## amorphous indium gallium zinc oxide with an atomic ratio of In:Ga:Zn = 4:1:1, In atom (bonded to 5 O; to 6 O without the defect; 2.82 Å from the defect) at an O vacancy (charge +2; the missing O was bonded to 3 In and 1 Ga; nearest metals In at 2.2 Å, In at 2.4 Å, Ga at 2.6 Å, In at 2.8 Å and In at 3.8 Å)
LAK on r2SCAN geometries results
remark: such values missed their lab check, which had only other elements; a learned potential made the glass
¹¹⁵In quadrupolar coupling constant C_Q: 194 MHz

## amorphous In-Ga-O with In:Ga = 1:1, In atom (bonded to 6 O at 2.12 to 2.37 Å), defect-free, quenched sample 4
r2SCAN meta-GGA results
remark: such values missed their lab check, which had only other elements; a learned potential made the glass
¹¹⁵In quadrupolar coupling constant C_Q: -175 MHz
electric-field-gradient (EFG) asymmetry η: 0.49

## amorphous indium gallium zinc oxide with an atomic ratio of In:Ga:Zn = 10:1:1, In atom (bonded to 6 O at 2.01 to 2.56 Å), defect-free, quenched sample 4
r2SCAN with semicore states results
remark: such values missed their lab check, which had only other elements; a learned potential made the glass
¹¹⁵In quadrupolar coupling constant C_Q: 344 MHz

## amorphous In-Ga-Zn oxide (In:Ga:Zn = 3:1:1), In atom (bonded to 4 O at 2.02 to 2.11 Å), defect-free, quenched sample 3
r2SCAN with semicore states results
remark: such values missed their lab check, which had only other elements; a learned potential made the glass
¹¹⁵In quadrupolar coupling constant C_Q: 249 MHz